* Co(cyclo[C(CHCH3)CHCHCHCH]) adsorbed on Co/Si-terminated CoSi2(110): r²SCAN+rVV10//rev-vdW-DF2 (remark: the same calculation in rev-vdW-DF2 missed its lab check; the surface itself rearranges) formation energy (against Co(s), CH4(g) and H2(g)) 6.26 eV
* 4H-SiC, pair made of fluorine on the carbon site and arsenic on the silicon site, 4H polytype, charge +1, spin 1/2, on the hexagonal site of Si and the quasi-cubic site of C, about C1 symmetry, nucleus: C with 4 Si at 1.87 to 1.89 Å, 4.62 Å from the atom with the most spin: r²SCAN on HSE06 geometries net spin on the atom (in its Voronoi cell) 0.013 electrons
* amorphous In-Ga-Zn oxide (In:Ga:Zn = 1:2:1), O atom (bonded to 2 Ga and 1 Zn; 2.73 Å from the defect) at an O vacancy holding one H (charge -1; as H on metal; the missing O was bonded to 2 In, 1 Ga and 1 Zn; nearest metals Zn at 1.9 Å, In at 2.3 Å, In at 2.3 Å, Ga at 2.5 Å and In at 3.4 Å): HSE06 on r²SCAN geometries (remark: such values missed their lab check; a learned potential made the glass; it may ionize in a larger cell; metals trap two of the electrons, and in HSE06 such forms are almost never as stable as charge +1) quadrupole coupling C_Q of ¹⁷O 4.38 MHz
* clean Ir(111), band of the C-H stretch of CH3 bonded to N (the lower in wavenumber of 2 such; 3 modes per cell) at the reacting site after the step Ti(NMe2)4 → Ti(NMe2)3* + NMe2*, lateral cell size 1.0 nm²: r²SCAN+rVV10 (remark: not checked against measurements; the product may have lower forms) infrared intensity (per cell, field normal to the surface) 0.5 km/mol
* (0001)-oriented α-Al2O3 with a hydroxylated surface (15.3 bridging OH sites/nm²), band of the antisymmetric Hf-O stretch of O bonded to two Al and Hf (mixed with the bend of OH bonded to two Al; skeletal bend at Al bonded to six O; the lower in wavenumber of 2 such; one mode per cell) at the reacting site after the step O-H* + (O)2HfCl2* → (O)3HfCl* + HCl (earlier: HfCl4 binds at O-H and loses Cl as HCl, then the grafted group loses Cl as HCl to another O-H), lateral cell size 1.4 nm²: PBEsol (remark: such values missed their lab check in r2SCAN+rVV10; the product may have lower forms; less sure, as it couples to atoms that were held) harmonic wavenumber 746 cm-1
* amorphous Ga2O3, O atom (bonded to 4 Ga; to 3 Ga without the defect; 3.15 Å from the defect) at an O vacancy holding two H (charge +2; as one H on metal and a hydroxyl; the missing O was bonded to 3 Ga; nearest metals Ga at 1.9 Å, Ga at 2.3 Å, Ga at 2.5 Å, Ga at 2.7 Å and Ga at 2.9 Å): r2SCAN (remark: not checked against measurements; a learned potential made the glass; without the cell's charged background, about 0.2 eV higher per unit of positive charge; with the core hole its sign may differ) initial-state O 1s binding-energy shift (relative to its element's mean in the defect-free film) 0.32 eV, initial-state O 1s binding-energy shift (relative to the same atom without the defect) 0.81 eV
* the reaction Ru(dmpd)2* → Ru(CH3C(CH)CHC(CH2)CH3)(dmpd)* + H* on Ru(10-15) precovered with 1.2 dmpd per nm², 1.69 nm² cell, dmpd: 2,4-dimethylpentadienyl: harmonic transition-state theory on r²SCAN+rVV10//rev-vdW-DF2 (remark: the same calculation in rev-vdW-DF2 missed its lab check on clean surfaces' barriers; may be too fast, as any rise to the separated fragments isn't counted) log10 of the reaction probability per collision from the gas (300 °C, if the layer doesn't block it) 0.0
* amorphous InGaZnO4 slab bearing 6.9 OH per square nanometer of surface, band of the O-H stretch of weakly hydrogen-bonded OH bonded to Ga and In (one mode per cell) at the reacting site after the step O-H* + O-Si(SiCl3)Cl2* → (O)2Si(SiCl3)Cl* + HCl (earlier: Si2Cl6 binds at O-H and loses Cl as HCl; SiCl3 = trichlorosilyl), lateral cell size 1.2 nm²: r²SCAN+rVV10 (remark: not checked against measurements; one small patch, and a learned potential made the glass; the product may have lower forms) infrared intensity (per cell, field normal to the surface) 23 km/mol
* reaction Ta(CH3)3Cl2(g) + 35/4 SiH2Cl2(g) → TaSi2(s) + 15/4 SiCl4(g) + 3 SiH3CH3(g) + 2 H2(g) + 9/2 HCl(g): optB88-vdW//rev-vdW-DF2 (remark: this method missed its lab check, putting depositions too far uphill) electronic reaction energy 0.92 eV, reaction free energy with each gas at 1 bar (200 °C) -0.42 eV, reaction free energy with each gas at 1 bar (300 °C) -0.67 eV, reaction free energy with each gas at 1 bar (400 °C) -0.93 eV
* clean TiO2-terminated tetragonal SrTiO3(001) surface after substitution of 5.0 O nm⁻² by 2 Cl each, removal of one surface atom as TiCl4(g), lateral cell area of 1.21 nm²: r²SCAN+rVV10 (remark: not checked against measurements; a rebuilt layer, which a real surface needn't reach; an upper bound) removal energy (at the easiest site found, with any ligands taken from the surface) 3.40 eV
* NbSi2 (#180): r2SCAN formation energy -0.5 eV per atom; vs measured: formation enthalpy = -138.2 kJ/mol
* substitutional Rh at the Al site 4.1 Å below the Al/Co-terminated CoAl(110) surface: rev-vdW-DF2 (remark: this method missed its lab check on pure metals) substitution energy (Rh taken from solid Rh, Al returned to solid Al) 2.17 eV
* monoclinic ZrO2 (#14), pair made of tantalum on the zirconium site and aluminum on the zirconium site, most stable configuration of each charge state: HSE06 (remark: the supercell may bias an open shell's anisotropy; not checked against measurements) lowest principal value of the elastic dipole (positive if it expands the crystal) (charge -1, Fermi level at the valence band top) -22.1 eV, middle principal value of the elastic dipole (positive if it expands the crystal) (charge -1, Fermi level at the valence band top) -7.4 eV, highest principal value of the elastic dipole (positive if it expands the crystal) (charge -1, Fermi level at the valence band top) -4.7 eV
* α-cristobalite SiO2(101) with 4.9 single silanols per nm², band of the Hf-O stretch of O bonded to Hf and O (mixed with the bend of OH bonded to Hf and Si; 2 modes per cell) at the reacting site after the step O-HfCl3* + H2O2 → O-HfCl2(OOH)* + HCl (earlier: HfCl4 binds at O-H and loses Cl as HCl), 1.6 nm² cell: r²SCAN+rVV10 (remark: not checked against measurements; the product may have lower forms; less sure, as it couples to atoms that were held) infrared intensity (per cell, field normal to the surface) 3.2 km/mol
* AlF adsorbed on Al-terminated Ni2Al3(10-11): rev-vdW-DF2 shortest bond from adsorbate Al to surface Al 2.67 Å, Al-F bond length within the adsorbate 1.68 Å
* clean GaP(110), reaction H2O(g) → OH* + H* (dissociative adsorption; OH goes to the Ga atom and H to the P atom) at two bonded surface atoms (bare Ga and bare P), 1.25 nm² cell: r²SCAN+rVV10 (remark: its k-points omit Γ, so the gap may be too wide) highest occupied level of the slab (before the step, relative to vacuum) -5.79 eV, lowest unoccupied level of the slab (before the step, relative to vacuum) -3.92 eV
* Zn3MgSe4 (#215), vanadium on the magnesium site, ordered phase of the alloy: DD-RSH-CAM distance from the V atom to its nearest neighbour, Se (charge +1) 2.45 Å, displacement of the V atom from the lattice site (charge +1) 0.01 Å, distance from the V atom to its nearest neighbour, Se (charge 0) 2.55 Å, displacement of the V atom from the lattice site (charge 0) 0.15 Å
* unsaturated bond on a Ga atom bonded to three As atoms, close to the interface of HfO2 on GaAs(110), 1.0 Å into the GaAs from interface 1, the upper (110) face of GaAs against HfO2, total charge 0, reaction: Ga-H → bare Ga + H in a nearby bond: r²SCAN + harmonic transition-state theory (remark: one path at one site in one model; the bonds that change differ from those named; only H's modes are counted; no tunnelling; not checked against measurements) kinetic isotope effect on the forward rate, hydrogen over deuterium (at 125 °C) 1.7, kinetic isotope effect on the forward rate, hydrogen over deuterium (at 400 °C) 1.5, kinetic isotope effect on the reverse rate, hydrogen over deuterium (at 125 °C) 1.8, kinetic isotope effect on the reverse rate, hydrogen over deuterium (at 400 °C) 1.6
* gaseous SeOF2, name: difluorooxoselenium: binary-encounter-Bethe (BEB) theory on G0W0 levels//ωB97X-D3(BJ) (remark: this method missed its lab check) peak total electron-impact ionization cross section 6.97 Å²
* amorphous ternary oxide containing indium and gallium in a mole ratio of 2 to 1, O atom (bonded to 3 In; to 3 In and 1 Ga without the defect; 2.66 Å from the defect) at an O vacancy (charge +2; the missing O was bonded to 3 In and 1 Ga; nearest metals In at 2.4 Å, Ga at 2.5 Å, In at 2.5 Å, In at 2.6 Å and Ga at 3.3 Å): HSE06 on r²SCAN geometries (remark: such values missed their lab check; a learned potential made the glass; includes a lasting rearrangement of the glass) quadrupole coupling C_Q of ¹⁷O 4.86 MHz
* amorphous In-Ga oxide (In:Ga = 1:1), Ga atom (bonded to 4 O; 3.51 Å from the defect) at an O vacancy with one H 3.7 Å away (charge -1; as H on metal; the missing O was bonded to 1 In and 2 Ga; the metals nearest to the vacant site are In at 1.5 Å, In at 2.0 Å, In at 2.4 Å, In at 3.3 Å and Ga at 3.3 Å): r2SCAN (remark: such values missed their lab check; a learned potential made the glass; it may ionize in a larger cell; metals trap two of the electrons, and in HSE06 such forms are almost never as stable as charge +1) quadrupole coupling C_Q of ⁷¹Ga 15.8 MHz, field-gradient asymmetry η 0.28
* bare Mo(110), band of the symmetric stretch of H bonded to Mo and Si (mixed with the antisymmetric stretch of H bonded to Mo and Si; 2 modes per cell) at the reacting site after the step SiH2Cl2 → SiH2Cl* + Cl*, 1.1 nm² cell: PBEsol (remark: such values missed their lab check in r2SCAN+rVV10; the product may have lower forms) harmonic wavenumber (intensity-weighted mean) 1553 cm-1
* the reaction ScCp2Cl* → ScCpCl* + (Cp)* on Al/Sc-terminated Al3Sc(111) precovered with 5.4 C2H5 per nm², 2.03 nm² cell: rev-vdW-DF2 (remark: this method missed its lab check on clean surfaces' barriers; the layer rearranges into a higher form than its reference, and a lower one may exist; it binds differently on the clean surface; DFT didn't follow the whole path; the clean surface's value is doubtful) energy of the transition state less that on the clean surface, both relative to the gas 3.29 eV
* sinoite (Si2N2O), pair made of a nitrogen-on-oxygen antisite and fluorine on the oxygen site, most stable configuration of each charge state: DD-r²SCAN (remark: the supercell may bias an open shell's anisotropy; not checked against measurements) slope of the formation energy with tensile biaxial strain in the (001) plane (charge +1, Fermi level at the valence band top) -29 meV/%, slope of the formation energy with tensile strain under uniaxial stress along [100] (charge +1, Fermi level at the valence band top) 24 meV/%
* CH2NCH(a) → CHNCH(a) + H(a) on the Pt(111) facet: RPBE//rev-vdW-DF2 (remark: not checked against measurements) reaction energy (each species adsorbed separately) 0.18 eV
* A-La2O3, scandium on the lanthanum site, charge -1, spin 1/2, about Cs symmetry, nucleus: La with 7 O at 2.33 to 2.77 Å, 6.73 Å from the atom with the most spin, mean of 2 alike: PBEsol on HSE06 geometries (remark: hardly checked against measurements for such a metal; the cell is far too small for this state; the orbital term is left out, and may be large; the isotropic part lacks core polarization) isotropic ¹³⁹La hyperfine coupling a 13.8 MHz, axial ¹³⁹La hyperfine coupling b (A∥ = a + 2b) -0.26 MHz
* nitrogen on the oxygen site near the interface of a-SiO2 on a-InGaZnO4, d = 6.5 Å from interface 1 into a-InGaZnO4, first shell 1 Ga / 1 In / 1 Zn: r2SCAN (remark: one site in one model; a metastable level in HSE06; the glass itself may hold the carrier; the same calculation in HSE06 missed its lab check) transition level above valence band of amorphous InGaZnO4 (0/-1) 0.92 eV
* ferroelectric orthorhombic HfO2, pair made of fluorine on the oxygen site and carbon on the oxygen site, charge +1, at a 3-fold site of O, C1 symmetry, atom: the defect's F, with 3 Hf and 2 O as neighbours: r2SCAN (remark: the structure may be metastable in r2SCAN) on-site force constant (stiffest axis, with all other atoms held) 13.9 eV/Å², on-site force constant (middle axis, with all other atoms held) 6.53 eV/Å², on-site force constant (softest axis, with all other atoms held) 4.02 eV/Å²
* reaction SiH2Cl2* → SiH2Cl* + Cl* on Si-terminated PtSi(011) (axes b < a < c) precovered with 3.8 CH3 per nm², simulation cell of 1.58 nm² in the surface plane: optB88-vdW//rev-vdW-DF2 (remark: not checked against measurements) reaction energy (each species adsorbed separately) -1.35 eV
* Ga vacancy near the interface of SiO2 on the polar faces of GaN, in GaN, 3.3 Å from interface 1 (GaN (0001), Ga face, against SiO2), 4 N neighbours: HISS (remark: one site in one model; not converged with the cell's size; the same calculation in HSE06 missed its lab check) effective correlation energy U (charge -1) 0.61 eV, effective correlation energy U (charge -2) 0.56 eV
* N2 as a molecular interstitial in an amorphous oxide with cation composition In:Zn = 2:1, mean over sites next to voids: HSE06 (remark: a learned potential made the glass; not checked against measurements; a lower hop is often missed; one hop doesn't show how mobile it is) lowest single-hop barrier (charge 0, N2 moves to another place) 1.28 eV
* Ti2N (#136), niobium on the titanium site: PBEsol on r²SCAN geometries (remark: not checked against measurements) solution energy (against bulk Nb and bulk Ti) 0.68 eV